First-principles data

rev-vdW-DF2 predicts that an ordered monolayer of the amine C6H7N (R-NH2 → RNH2*, R = phenyl) on bare AlN(10-10) surface (molecules packed at 2.59 per nm², 2 to a cell) (remark: this kind of calculation missed its lab check; protons moved, so the layer isn't quite the equation's product) has a SAM thickness (uncoated surface's top atom to molecules' top atom, H atoms excluded) of 3.7 Å. r2SCAN on r2SCAN+rVV10 geometries predicts that a surface O atom (bonded to H and 3 La; 0.2 Å below the adsorbate-free surface's top heavy atom) beside reacted SiHCl3 (split into Cl2HSi (on O) and Cl (on La)) on hexagonal La2O3(0001) hydroxylated to 10.0 OH groups/nm² (surface concentration Γ = 0.83 nm⁻²) (remark: one of several forms of this termination; the surface is metastable, as it has a lower form; other products may be lower) has a Bader charge on O in the ground state of -1.35 e. LAK on r2SCAN geometries predicts that a Zn atom (bonded to 4 O; 2.61 Å from the defect) at an O vacancy holding two H (charge +2; as one H on metal and a hydroxyl; the missing O was bonded to 2 Ga and 1 Zn; nearest metals Ga at 1.8 Å, Zn at 2.2 Å, Ga at 2.9 Å, Zn at 3.1 Å and Ga at 3.2 Å) in amorphous Ga-Zn oxide (Ga:Zn = 1:1) (remark: such values missed their lab check; a learned potential made the glass) has a ⁶⁷Zn NQCC (C_Q) of 28.4 MHz. HSE predicts that the H_i-Nb_Zr associate in monoclinic ZrO2 [P21/c, no. 14] (lowest-energy structure taken separately for each charge) (remark: the supercell may bias an open shell's anisotropy; not checked against measurements) has a (0/-1) charge transition level above the VBM at -1.5% hydrostatic volume change of 4.296 eV, a (0/-1) charge transition level above the VBM at +1.5% hydrostatic volume change of 4.199 eV, a Fermi level above EV at which the stable charge state changes between 0 and -1, with -2% biaxial strain in the (001) plane of 4.439 eV, a Fermi level above EV at which the stable charge state changes between 0 and -1, with +2% biaxial strain in the (001) plane of 4.087 eV, a (0/-1) charge transition level above the VBM at -1% strain under uniaxial stress along [100] of 4.299 eV and a (0/-1) charge transition level above the VBM at +1% strain under uniaxial stress along [100] of 4.174 eV. r2SCAN-D4//ωB97X-D3(BJ) predicts that the post-reaction complex of the ligand exchange AlH(CH3)2 + SnCl4 → AlH(CH3)Cl + Sn(CH3)Cl3 in the gas phase (spin multiplicity 1) (remark: not checked against measurements) has a ΔH(298 K) relative to separated reactants of -155.7 kJ mol⁻¹. DD-r2SCAN + one-dimensional multiphonon theory with HSE06 coupling gives the V_O-Sc_Hf associate in m-HfO2 (O site surrounded by 4 Hf atoms averaging 2.20 Å away, m_tot(q = -1) = 0 μB, m_tot(q = -2) = 1 μB) (remark: the pair isn't bound at some charges; from an extrapolated curve; such values missed their lab check badly, and real capture can be far faster) a direct NMP electron capture cross section, 300 K, charge state -1 of 7.6e-17 cm². ωB97M-V/SMD//B3LYP-D4 predicts that Si–Si hydrolysis of SiH(OH)2-SiH3 (silicon cluster model, aqueous, H3PO4-assisted) (explicit solvation by 3 extra waters, 1 molar etchant, direct channel, not via an adduct) (remark: this method missed its lab check) has an electronic part (gas phase) of the Gibbs activation barrier at 25 °C of 25.6 kJ mol⁻¹, a continuum solvation contribution to the Gibbs energy of activation at 25 °C of 18.0 kJ mol⁻¹, a contribution of the zero-point energy change to the free energy of activation at 25 °C of 4.3 kJ mol⁻¹, a thermal enthalpy contribution to ΔG‡ at 25 °C of -2.8 kJ mol⁻¹ and a contribution of the entropy of activation to ΔG‡ at 25 °C (−TΔS‡) of 57.3 kJ mol⁻¹. ωB97X-D3(BJ) gives the reactant complex of the gas-phase protolysis Nb((CH3)3CN)(N(CH3)2)3 + H2O2 → Nb((CH3)3CN)(N(CH3)2)2(OOH) + HN(CH3)2 (singlet) an entropy relative to the separated reactants at 298 K and 1 bar of -154.2 J/(mol K) and a total Hirshfeld charge of the reactant 1 fragment of 0.12 e. PBEsol on HSE06 geometries gives Ca on Y's site in cubic Y2O3 [Ia-3] (charge 0, spin 1/2, on the Y site with 6 O at a mean 2.28 Å, about C1 symmetry, nucleus: Y with 6 O at 2.17 to 2.53 Å, 2.53 Å from the atom with the most spin) (remark: a lower, rearranged state exists; the isotropic part lacks core polarization) an A_iso(⁸⁹Y) of 6.11 MHz and a ⁸⁹Y dipolar hyperfine coupling constant T (A∥ = A_iso + 2T) of -1.31 MHz. r²SCAN predicts that an O atom (bonded to 2 In and 2 Zn; 3.67 Å from the defect) at an O vacancy (charge 0; the missing O was bonded to 3 In and 1 Zn; nearest metals In at 2.0 Å, In at 2.1 Å, In at 2.5 Å, Zn at 2.8 Å and In at 3.0 Å) in non-crystalline In-Zn oxide of metal composition In:Zn = 2:1 (remark: not checked against measurements; a learned potential made the glass; it may ionize in a larger cell; with the core hole its sign may differ) has an O 1s XPS binding energy shift (initial-state approximation) referenced to the mean of all O sites in the defect-free film of 0.33 eV and an initial-state contribution to the O 1s binding energy shift, referenced to the same atom with no defect present of 0.06 eV. LAK on r2SCAN geometries gives an O atom (bonded to 2 Ga and 1 Zn; 3.48 Å from the defect) at interstitial H (charge -1; as a hydroxyl; nearest metals Zn at 2.2 Å, Zn at 2.5 Å, Ga at 2.5 Å, Ga at 2.7 Å and Ga at 2.7 Å) in non-crystalline Ga-Zn oxide of metal composition Ga:Zn = 2:1 (remark: such values missed their lab check; a learned potential made the glass; the structure isn't a minimum in HSE06; metals trap two of the electrons; includes a lasting rearrangement of the glass) a ¹⁷O C_Q of 4.83 MHz. optB86b-vdW on r2SCAN geometries predicts that vacancy-assisted lithium migration in RuSi [Pm-3m, no. 221] (substitutional on the Ru site, paired with V_Ru) (remark: not checked against measurements; an upper bound; sensitive to the numerical settings; activation energies built on it missed their lab check) has a 3D migration barrier of 3.60 eV and an E_saddle,max (solute hops) − E_min (solute–vacancy pair) of 1.71 eV. GGA-PBEsol gives the band of the Pt-C stretch of CH3 bonded to two Mo and Pt (mixed with the Pt-C stretch of CH3 bonded to Pt; one mode per cell) at the reacting site after the step Pt(MeCp)Me3 → Pt(MeCp)Me2* + Me* on pristine Mo(110) slab (simulation cell of 1.1 nm²) (remark: not checked against measurements; other bonds also changed, which the equation doesn't show; the product may have lower forms) an infrared intensity per cell for polarization perpendicular to the surface of 0.4 km/mol. r2SCAN ΔSCF on r2SCAN+rVV10 geometries predicts that a surface Ti atom (bonded to 8 Si, and to Cl of the adsorbate; 0.1 Å above the adsorbate-free surface's top heavy atom; one of 3 alike) beside reacted GaCl3 (split into Ga (on Si) and 3 × Cl (on Ti)) on clean C54-TiSi2(001) (surface concentration Γ = 0.64 nm⁻²) (remark: its lab check passed, but had no case like this; the thin slab distorts; the surface is metastable, as it has a lower form; its calibration, in a metal, may not carry over; other products may be lower) has a Ti 2p3/2 core-level binding energy relative to EF (calibrated against one experimental peak) of 454.21 eV. rev-vdW-DF2//r2SCAN+rVV10 gives the etch step (*Ge)2(*GeH)GeF + H2O(g) → (*Ge)2GeF(OH) + *GeH2 (H2O breaking the Ge-Ge dimer bond) on Ge(100)(2×1) with two H atoms per dimer (one on each Ge) (in-plane cell area of 1.28 nm²) (remark: not checked against measurements) a ΔE_ads prior to reaction (< 0 when bound) of -0.42 eV. RPBE ΔSCF on r2SCAN+rVV10 geometries gives a surface Pt atom (bonded to 9 Pt, and to C of the adsorbate; 0.2 Å above the adsorbate-free surface's top heavy atom; one of 2 alike) beside the adsorbed product of the step Et* → CH2=CH2* + H* (earlier: Et is adsorbed alone) on bare Pt(111) (coverage 0.94 per nm²) (remark: the program warned about the relaxation's electronic state; the product may have lower forms) a Pt 4f7/2 core-level binding energy relative to EF (calibrated against one experimental peak) of 71.33 eV and a ΔBE(Pt 4f7/2) vs. the substrate peak of 0.27 eV. HSE06 + one-dimensional multiphonon theory predicts that the H_i-C_O associate in HfZrO4 [Pc, no. 7] (at an O site coordinated by 2 Hf and 1 Zr (mean distance 2.11 Å), magnetic moment 1 μB in charge state +2 and 0 μB in charge state +1, metastable configuration in charge state +1) (remark: it has rearranged away from the named sites; one charge is never the lowest (negative U); other routes probably dominate; such values missed their lab check badly, and real capture can be far faster) has a direct NMP electron capture cross section, 300 K, charge state +2 of 6.4e-24 cm², a direct NMP electron capture cross section, 450 K, charge state +2 of 9e-23 cm², a Cn (300 K, direct multiphonon capture, defect charge q = +2 before capture) of 5.6e-17 cm³/s and a thermal activation energy of σn near 300 K, electron capture at q = +2 of 0.14 eV. RPBE on rescaled rev-vdW-DF2 geometries gives subsurface S interstitial in Ta(110) (S coverage of 1.6 atoms/nm², most favorable site 2.15 to 4.3 Å beneath the surface) (remark: the same calculation in rev-vdW-DF2 missed its lab check on pure metals) a sulfur absorption energy from H2S gas with release of H2 gas (positive = endothermic) of 0.43 eV and an energy difference ΔE with respect to S at the surface adsorption site of 3.45 eV. PBE0-D3(BJ) on r2SCAN+rVV10 geometries predicts that the reaction Ge-S + HBr → Ge-Br + H-S of one molecule with one Ge-S bond in GeS2 in the amorphous state (single typical site: bond length 2.22 Å, Ge under attack with 4 S neighbors, departing S with 2 Ge neighbors and a bond angle of 106°) (remark: a learned potential made the glass; the highest of 2 saddles) has a computed E_LUMO − E_HOMO at Γ for the TS cell of 3.01 eV. rev-vdW-DF2 gives Si2H6* → SiH3SiH2* + H* on Co/Si-terminated CoSi(100) with 4.3 preadsorbed PF3 per nm² (A = 1.17 nm²) (remark: not checked against measurements) a ΔE_rxn (species adsorbed separately) of 0.02 eV. r²SCAN gives Zn_Hf in hafnon (HfSiO4) (spin state with total moment 1 μB for defect charge +1 and 0 μB for defect charge 0) (remark: the same atoms are lower as another defect; the spin is unsure; one charge would lose its carrier to a band) a ΔQ (+1/0) of 0.69 amu^½ Å and a peak atomic displacement for the +1/0 charge-state pair of 0.02 Å. r²SCAN gives O on N's site next to Sn on Ga's site in wurtzite GaN [P63mc] (charge 0, Cs symmetry, local vibrational mode: the only one, in a phonon gap) (remark: its lab check passed, but had no case like this) a harmonic wavenumber shift Δν on substituting ¹⁸O for ¹⁶O at the defect's oxygen site of -4.0 1/cm. ωB97M-V/SMD//B3LYP-D4 predicts that the first transition state in the aqueous cleavage of the In-N bond of In(NH2)2(NH3)-NHIn(NH2)2(NH3) (a cluster model of InN) by HCl (3 further explicit waters, etchant at 1 mol/L, its parts already together, a path on which the metal first binds the new group; at this point: In-Cl forms) has a WBI(In–N_leaving) of 0.45, an IAO partial charge of the central In of 1.41 e, an IAO atomic charge on the departing N atom of -1.01 e and a WBI(In–Cl, forming) of 0.21. RPBE on rescaled r2SCAN geometries predicts that cleavage through a sheet of Ca on Ir sites in the (111) plane of Ir [Fm-3m] (3.91 Ca per nm² or 1 per 4 primitive cells of the plane, neutral cell, cut between atomic planes 2.22 Å apart) (remark: not checked against measurements) has a Griffith work of fracture after relaxation (both fracture surfaces together) of 2.90 J/m². RPBE predicts that O2 adsorbed at the bare WC(0001) surface terminated by W atoms (coverage 1.14 per nm², reacted: split into 2 × O (on W), 1 O-O bond opened) (remark: the same calculation in r2SCAN+rVV10 missed its lab check; other products may be lower) has an energy of reactive adsorption from the gas phase, negative for exothermic adsorption of -8.49 eV. LAK on r2SCAN geometries gives an O atom (bonded to 1 In and 2 Ga at 1.84 to 2.17 Å) in a-In–Ga–Zn–O with cation ratio In:Ga:Zn = 1:4:1 (quenched structure 8, no defects) (remark: such values missed their lab check; a learned potential made the glass) a ¹⁷O C_Q of 3.43 MHz. rev-vdW-DF2//r2SCAN+rVV10 gives the etch reaction Ni(s) + 4 CO(g) → Ni(CO)4(g) of solid Ni [Fm-3m] (remark: not checked against measurements) an overall reaction energy, normalised to the number of atoms removed of -2.84 eV. PBEsol on HSE06 geometries gives Re_Si in 4H-SiC (4H polytype, charge +2, spin 1/2, on the quasi-cubic site of Si, about C1 symmetry, nucleus: Re with 4 C at 1.94 to 1.95 Å, part of the defect and with the most spin) (remark: transition-metal guests' couplings missed their lab check; the orbital term is left out, and may be large) an anisotropic ¹⁸⁷Re hyperfine constant b (A∥ = a + 2b) of -148 MHz. PW6B95-D3(BJ)//ωB97X-D3(BJ) (ωB97X-V for some structures) gives the bimolecular oxidative-addition reaction between RuCl2(CO)2(g) and SiH2Cl2(g) producing Ru(SiH2Cl)Cl3(CO)2(g) (remark: the same calculation in ωB97M-V missed its lab check on transition metals' reaction enthalpies; a species has a lower, rearranged form; a species is a high-lying triplet, not what would really form) a ΔH_rxn at 298 K of 141.4 kJ mol⁻¹. transition-state theory on r2SCAN+rVV10 gives the reaction O-H* + SiCl4 + NH3 → O-SiCl3* + NH3·HCl (first ligand exchange) on (101)-oriented alpha-cristobalite SiO2 with a silanol number of 4.9 OH/nm2 (all single silanols) (simulation cell of area 1.63 nm²) (remark: this method missed its lab check on barriers) a common logarithm of the rate coefficient in s⁻¹ for reaction from the adsorbed state at T = 100 °C of 6.0, a common logarithm of the rate coefficient in s⁻¹ for reaction from the adsorbed state at T = 200 °C of 7.0, a common logarithm of the rate coefficient in s⁻¹ for reaction from the adsorbed state at T = 300 °C of 7.7 and a common logarithm of the rate coefficient in s⁻¹ for reaction from the adsorbed state at T = 400 °C of 8.2. r²SCAN gives Ca on Si's site in Pd2Si [P-62m] (the lowest of the inequivalent sites) (remark: not checked against measurements) a heat of solution of calcium (references: bulk Ca and bulk Si) of 0.77 eV. r²SCAN predicts that an O atom (bonded to 2 Ga and 1 Zn; 2.71 Å from the defect) at an O vacancy holding two H (charge +2; as one H on metal and a hydroxyl; the missing O was bonded to 1 Ga and 3 Zn; nearest metals Ga at 1.7 Å, Zn at 2.1 Å, Zn at 2.3 Å, Zn at 2.9 Å and Ga at 3.4 Å) in amorphous Ga-Zn oxide (Ga:Zn = 1:2) (remark: such values missed their lab check; a learned potential made the glass) has a ¹⁷O C_Q of 5.41 MHz and a η (EFG) of 0.34.